Task: estimate the r²SCAN+rVV10 result for a tetragonal P4mm KNbO3(001) slab between two TiC(001) contacts held at the same potential (17 cation planes thick, ending in NbO2, rock-salt TiC strained to fit the film, abrupt single-domain model, at the interface that the polarization points toward) (remark: not checked against measurements; the electrode is strained by up to 8.1%).
Answer: areal density of contacts from the film's Nb to the electrode's C 6.3 per nm², shortest length of contacts from the film's Nb to the electrode's C 2.14 Å, mean length of contacts from the film's Nb to the electrode's C 2.14 Å, areal density of contacts from the film's O to the electrode's Ti 12.7 per nm², shortest length of contacts from the film's O to the electrode's Ti 2.22 Å and mean length of contacts from the film's O to the electrode's Ti 2.22 Å